Crystal & Symmetry & System & Method & Remark & Result \\
\hline
GaP & F$\bar{4}$3m & phosphorus recoil atom, bonded to 4 Ga, 144-atom cell at 0 K, kicked along [-0.08 -1 -0.75], 33° from pointing at a bonded neighbour, on a line that passes 0.6 Å from the P atom 3.8 Å ahead, one trajectory after a recoil of 20.6 eV & r2SCAN & not checked against measurements & maximum potential energy along the trajectory relative to the perfect crystal 16.38 eV \\
substitutional titanium on the molybdenum sublattice of a suspended 2H-MoS$_{2}$ monolayer at 2% compressive biaxial strain & - & - & HSE06 & not checked against measurements & E$_{f}$(q = 0), μ_Ti = μ(hcp Ti), μ_Mo = μ(bcc Mo) 0.25 eV \\
SiH$_{2}$I adsorbed on (111)-oriented, Ni/Si-terminated NiSi after prior adsorption of 1.7 CH$_{2}$CHCH$_{2}$ per nm² & - & 1.16 nm² cell & rev-vdW-DF2 & - & q$_{Bader}$(ads) -0.16 e; work function shift upon adsorption 0.34 eV; top harmonic vibrational frequency of the adsorbed species 2135 cm⁻¹ \\
AlP (F-43m) with Se on 1.56% of the P sites (3.8×10²⁰ cm⁻³) & - & periodic array of neutral dopants, at the undoped r2SCAN lattice, no spin-orbit coupling & r2SCAN & not checked against measurements & electron Fermi energy (E$_{F}$ − E$_{c}$) with the donors replaced by host atoms and their electrons compensated by jellium 0.234 eV \\
amorphous In-Ga-Zn oxide (In:Ga:Zn = 3:2:1) & - & O atom (bonded to 3 In and 1 Zn at 2.04 to 2.30 Å), defect-free, quenched sample 3 & r2SCAN & such values missed their lab check; a learned potential made the glass & ¹⁷O quadrupolar coupling constant C_Q -2.29 MHz; EFG asymmetry parameter η 0.59 \\
Rh(111)/Pca2_1-Hf$_{0.5}$Zr$_{0.5}$O$_{2}$(111)/Rh(111) junction in short circuit & - & 6 cation planes thick, ordered alloy, fcc Rh strained to fit the film, abrupt single-domain model, polarization counted from cubic fluorite, with 1/2 O removed and 1/2 N added for each outermost cation at its top interface, polarized toward the top interface & PBEsol on r²SCAN+rVV10 geometries & not checked against measurements & E$_{⊥}$ in the film (normal to the film plane, negative if opposing P) -1.6 MV/cm \\
TiN/Al$_{0.67}$Sc$_{0.33}$N/TiN stack in short circuit ((0001)-oriented wurtzite film, Ti-terminated (111) electrodes) & - & 8 cation planes thick, ordered alloy with zigzag chains of the rarer cation, rock-salt TiN strained to fit the film, single domain, with 1/3 O added for each outermost cation at its top interface, polarized toward the top interface & TASK on r²SCAN+rVV10 geometries & not checked against measurements; the electrode is strained by up to 5.6% & E$_{⊥}$ in the film (normal to the film plane, negative if opposing P) 5.8 MV/cm \\
gaseous AlH2(OSiH3) & - & name: dihydrido(siloxo)aluminium & binary-encounter-Bethe (BEB) theory on Hartree-Fock orbitals with an ωB97M-V threshold & this method missed its lab check & total electron ionization (EI) cross-section maximum 8.92 Å² \\
V_Si near the Si$_{3}$N$_{4}$/Si(111) interface & - & 3.7 Å into the Si from interface 1, at a site bonded to 4 Si & r2SCAN & one site in one model; the defect moves or rebonds away from this site; the same calculation in HSE06 missed its lab check & effective correlation energy U_eff at charge state +1 -0.73 eV; effective correlation energy U_eff at charge state 0 1.55 eV; effective correlation energy U_eff at charge state -1 0.51 eV \\
gas-phase ligand exchange Hf(N(CH3)2)4 + Al(CH3)2Cl → Hf(N(CH3)2)3Cl + Al(N(CH3)2)(CH3)2 & - & - & r²SCAN-D4//ωB97X-D3(BJ) & not checked against measurements & molar reaction enthalpy Δ$_{r}$H at T = 298 K -44.9 kJ/mol \\
GaN (P63mc) with B on 6.25% of the Ga sites (2.7×10²¹ cm⁻³) & - & periodic array of neutral dopants, at the undoped r2SCAN lattice, no spin-orbit coupling & HSE06 on r²SCAN geometries & not checked against measurements & host-band free-carrier count per dopant 0.00; computed intrinsic band gap of the host material 3.199 eV; computed HOMO–LUMO gap of the doped supercell over the sampled k-points 3.035 eV \\
C & Fd-3m & Pd on C's site, net spin 0 μB at charge +2 and 1 μB at charge +1 & HSE06 + one-dimensional multiphonon theory & other routes probably dominate; such values missed their lab check badly, and real capture can be far faster & direct NMP hole capture cross section, 300 K, charge state +1 9.9e-24 cm²; direct NMP hole capture cross section, 450 K, charge state +1 2.4e-22 cm²; direct multiphonon rate coefficient for hole capture at T = 300 K into the defect with initial charge q = +1 1.5e-16 cm³/s; E$_{a}$(σ$_{p}$) near 300 K, q = +1 before capture 0.20 eV \\
the reaction Rh(CH2CHCH2)3* + O* → Rh(CH2CHCH2)2(CH2CHCH)* + OH* on Rh(100) & - & - & RPBE//rev-vdW-DF2 & a bond is so stretched that an adsorbate may be little more than its pieces; the barrier may be far too high, as the path may not begin at the reactant's lowest pose & ΔE‡ from the separately adsorbed reactants 0.80 eV \\
atomic N on α-cristobalite SiO$_{2}$(101) modified with 4.9 OCH$_{3}$ nm⁻² & - & coverage 0.61 per nm², reacted: NH2 (with H2 from the surface, on C) & ωB97M-V//r²SCAN+rVV10 & not checked against measurements; other products may be lower & energy change on reactive adsorption of the gas-phase molecule (negative if exothermic) -3.28 eV \\
cubic Sc$_{2}$O$_{3}$ & Ia$\bar{3}$ & Sc-site Al (AlSc), on the Sc site with 6 O neighbours at a mean 2.12 Å, net spin 1 μB at charge +1 and 0 μB at charge 0, in a metastable form at charge 0 & HSE06 + one-dimensional multiphonon theory & from an extrapolated curve; near or past the s-wave limit, so it only shows fast capture; such values missed their lab check badly, and real capture can be far faster & direct NMP hole capture cross section, 450 K, charge state 0 2.2e-15 cm² \\
aqueous-phase Si–O bond cleavage of Si(NH$_{2}$)$_{2}$(OH)–OSiH$_{3}$ (silicon oxynitride cluster) by HF$_{2}$⁻ in the presence of NH$_{4}$⁺ & - & 3 further explicit waters, etchant at 1 mol/L, its parts already together, associative path & r²SCAN-D4/SMD//B3LYP-D4 & this method missed its lab check; probably overstates the barrier, as another protonated group would leave first & ΔG‡(25 °C, largest rise from reactants or any earlier minimum) 77.7 kJ/mol; log10 of the Eyring rate constant per bond (s⁻¹) at 25 °C and 1 M preassociated etchant -0.8 \\
an extra Ni atom in amorphous SiOₓ with x = 1.75 & - & charge +3, mean over cells' lowest sites & r2SCAN & the glass is a bond-switching model; charge or spin leaves the guest in some cells; an electronic state is unsure & M$_{tot}$ 1 Bohr magnetons \\
amorphous multicomponent oxide with In, Ga and Zn cations in a mole ratio of 1:1:4 & - & O atom (bonded to 1 Ga and 3 Zn; 3.88 Å from the defect) at interstitial H (charge -1; as a hydroxyl; nearest metals Zn at 2.4 Å, Ga at 2.6 Å, Zn at 2.6 Å, Ga at 2.7 Å and Zn at 2.8 Å) & LAK on r²SCAN geometries & such values missed their lab check; a learned potential made the glass; the structure isn't a minimum in HSE06; it may ionize in a larger cell; metals trap two of the electrons, and in HSE06 such forms are almost never as stable as charge +1; includes a lasting rearrangement of the glass & ¹⁷O quadrupolar coupling constant C_Q -2.20 MHz \\
HfSi$_{2}$ & Cmcm & free-standing [100] NW (diameter 1.3 nm), 30 atoms per repeat, as Hf10Si20 & PBEsol on rescaled r²SCAN geometries & not checked against measurements; partly reconstructed from the ideal cut & formation energy per atom relative to the parent bulk crystal at 0 K 0.597 eV atom⁻¹; effective surface energy γ$_{eff}$ at 0 K (excess energy per nominal area) 1.94 J/m2 \\
tetragonal (P42/nmc) ZrO2 with Ca on 6.25% of the cation sites and Ta on 12.5% of the cation sites & - & stress-free, one quasi-random Zr26Ta4Ca2O64 cell & r2SCAN & not checked against measurements; the tetragonal cell has distorted in this method & shortest lattice parameter of the pseudocubic cell 5.095 Å; b$_{pc}$ (a$_{pc}$ ≤ b$_{pc}$ ≤ c$_{pc}$) 5.115 Å; long-axis lattice parameter of the pseudocubic cell 5.313 Å \\
amorphous In-Zn oxide (In:Zn = 2:1) & - & O atom (of a hydroxyl; neighbours In at 2.19 Å (which has 6 O), In at 2.23 Å (5 O), In at 2.23 Å (5 O); H at 0.986 Å; 0.99 Å from the defect) at interstitial H (charge +1; as a hydroxyl; nearest metals Zn at 2.3 Å, In at 2.6 Å, In at 2.7 Å, In at 2.7 Å and In at 2.8 Å) & r²SCAN with half a core hole & such values missed their lab check; a learned potential made the glass; the structure isn't a minimum in HSE06 & O K-edge onset energy relative to that of the same atom in the defect-free cell 1.85 eV; O K-edge NEXAFS centroid shift referenced to the same atom without the defect 1.39 eV \\
perovskite BaTiO3 with 1 Ga for Ti and 1 interstitial H in 8 formula units & - & lowest arrangement found, stress-free, space group P1 & r²SCAN+rVV10 & not checked against measurements & VBM O fraction 0.99; CBM Ti fraction 0.91; CBM O fraction 0.07 \\
InGaZnO4 & P2/m & Re on Ga's site, Ga and Zn ordered in rows, charge +1, spin 3/2, about C1 symmetry, nucleus: In with 6 O at 2.13 to 2.25 Å, 3.7 Å from the atom with the most spin & HSE06 & - & local spin population from Voronoi analysis 0.005 electrons; integrated s spin density inside the atomic PAW sphere 0.003 electrons; integrated p spin density inside the atomic PAW sphere 0.003 electrons; d-projected spin magnetization within the atom's PAW sphere 0.001 electrons \\
surface formed by adsorbing HF on bare rutile SnO$_{2}$(110) at an areal density of 4.7 nm⁻² & - & removal of one surface atom as SnF4(g), 1.29 nm² cell & HSE06//r²SCAN+rVV10 & not checked against measurements; an upper bound; sensitive to the slab's thickness & removal energy of the most easily removed site found, with surface species providing any ligands 6.80 eV \\
ZrC & Fm-3m & Hf on Zr's site & r2SCAN & not checked against measurements & heat of solution of hafnium (references: bulk Hf and bulk Zr) -0.13 eV \\
amorphous In-Ga oxide (In:Ga = 1:2) & - & Ga atom (bonded to 4 O; 2.43 Å from the defect) at interstitial H (charge -1; as a hydroxyl; nearest metals Ga at 2.4 Å, Ga at 2.5 Å, Ga at 2.7 Å, Ga at 2.8 Å and In at 3.2 Å) & r2SCAN & not checked against measurements; a learned potential made the glass; it may ionize in a larger cell; metals trap two of the electrons, and in HSE06 such forms are almost never as stable as charge +1; without the cell's charged background, about 0.2 eV higher per unit of positive charge; with the core hole its sign may differ & initial-state Ga 1s binding energy relative to the average for gallium in the defect-free film -0.10 eV; initial-state contribution to the Ga 1s binding energy shift, referenced to the same atom with no defect present -0.27 eV \\
SiH$_{3}$Cl* → SiH$_{2}$Cl* + H*, Co/Si-terminated CoSi(100), 3.2 Me-amd nm⁻² precoverage & - & 1.56 nm² cell, Me-amd: N,N'-dimethylacetamidinate & harmonic transition-state theory on RPBE//rev-vdW-DF2 & the surface itself rearranges; the layer rearranges into a higher form than its reference, and a lower one may exist; it may split as it lands; the layer has a lower arrangement that the search missed; the reactant is unbound in this method, so this means little & log10(k$_{f}$/s⁻¹) at 200 °C 11.1; log10(k$_{f}$/s⁻¹) at 300 °C 11.5; log10(k$_{f}$/s⁻¹) at 400 °C 11.8 \\
amorphous multicomponent oxide with In, Ga and Zn cations in a mole ratio of 1:3:2 & - & Ga atom (bonded to 4 O at 1.80 to 1.89 Å), defect-free, quenched sample 8 & HSE06 on r²SCAN geometries & such values missed their lab check; a learned potential made the glass & C_Q (e²qQ/h) of ⁷¹Ga -17.0 MHz \\
H-passivated Ge(110) (one H per top Ge atom) in which 2.2 H/nm² have been swapped for Cl & - & reaction H(surface) + 1/2 Cl2(g) → Cl(surface) + 1/2 H2(g), 1.36 nm² cell & HSE06//r²SCAN+rVV10 & r2SCAN+rVV10 missed its lab check on metals & mean energy change of the reaction on going from zero to this coverage -1.48 eV \\
cleavage of the Sn-O bond of a Sn(OH)$_{3}$-OIn(OH)$_{2}$(H$_{2}$O) model cluster (oxide of In, Ga, Zn or Sn, e.g. IGZO, ITO) by HCl in water & - & 3 further explicit waters, etchant at 1 mol/L, its parts already together, a path on which the metal first binds the new group & r²SCAN-D4/SMD//B3LYP-D4 & this method missed its lab check; includes the metal's uptake of water; the metal may hold too few waters; forms with a further bridge, which can be much lower, were left out & Gibbs free energy of TS2 (Sn–O bond cleavage) relative to the separated reactants at 25 °C -100.4 kJ/mol; G(product complex) − G(separated reactants) at 25 °C -118.0 kJ/mol \\
interstitial H in amorphous In-Al-Zn oxide (In:Al:Zn = 3:1:2) & - & mean over O sites bonded to 3 In + 1 Zn & r2SCAN & a learned potential made the glass; not checked against measurements & ΔE vs the average O site for the +1 charge state -0.03 eV \\
corundum (Al$_{2}$O$_{3}$) & - & Hf–vacancy defect pair (HfAl–VAl), charge -1, spin 1/2, about C1 symmetry, nucleus: O with 3 Al at 1.76 to 1.84 Å, 2.7 Å from the atom with the most spin & r²SCAN on HSE06 geometries & in a test radical the isotropic part was over 25% off the all-electron value & ¹⁷O isotropic hyperfine coupling constant -5.17 MHz; ¹⁷O anisotropic HFCC A$_{aniso}$ (A∥ = A$_{iso}$ + 2A_aniso) -5.58 MHz \\